Computed values

At the r²SCAN+rVV10 level, the reaction O-MoCl4* + N2H4 → O-MoCl3(NHNH2)* + HCl (co-reactant's ligand exchange; following O-H* + MoCl5 → O-MoCl4* + HCl; the grafted Mo is bonded to one O of the surface) on α-cristobalite SiO2(101) with 4.9 single silanols per nm² (1.63 nm² cell) shows a length of the new Mo-N bond in the product of 1.97 Å and a length of the new H-O bond in the product of 0.96 Å. At the r²SCAN+rVV10 level, the reaction N-H* + Mo(MeCp)(CO)2(NO) → N-Mo(CO)2(NO)* + MeCpH (Mo(MeCp)(CO)2(NO) = dicarbonyl(methylcyclopentadienyl)(nitrosyl)molybdenum) on AlN(0001) slab in which three of every four top aluminum atoms carry NH2 and the fourth carries NH3 (1.00 nm² cell) (remark: the polar slab has an unscreened field) shows a length of the new Mo-N bond in the product of 2.27 Å. At the r²SCAN+rVV10 level, the reaction N-H* + MoOF4 → N-MoOF3* + HF on a-Si3N4 with 4.3 NH2/nm² and 4.3 NH/nm² (1.16 nm² cell) (remark: its edge-sharing tetrahedra may be unusually reactive; one patch of a glass that a learned potential made; the slab has a lower form) shows a length of the new Mo-N bond in the product of 1.87 Å. According to r²SCAN+rVV10, the reaction N-H* + MoCl5 → N-MoCl4* + HCl on a-Si2N2O with mixed termination (1.7 NH2 + 3.4 OH + 3.4 NH per nm²) (1.18 nm² cell) (remark: its edge-sharing tetrahedra may be unusually reactive; one patch of a glass that a learned potential made; the slab has a lower form) has a length of the new Mo-N bond in the product of 1.88 Å.